DFT results

When WMoS$_{3}$Te (space group Pm) is calculated with DFT (LDA) (remark: doubtful: it includes the strain energy of another functional's geometry), the formation energy from the elements is -0.8 eV atom⁻¹. We ran MACE-MPA-0 (machine-learned potential) on SnCO$_{4}$ (space group I$\bar{4}$) and found that its formation energy from the elements is -1.4 eV atom⁻¹. We ran DFT-PBE on TiIrO$_{4}$ (space group Cmmm) (remark: doubtful: it includes the strain energy of another functional's geometry) and found that its formation energy from the elements is -1.8 eV atom⁻¹. When GaAlSe$_{3}$ (space group Cc) is calculated with DFT-PBEsol (remark: doubtful: it includes the strain energy of another functional's geometry), the formation energy from the elements is -0.7 eV atom⁻¹.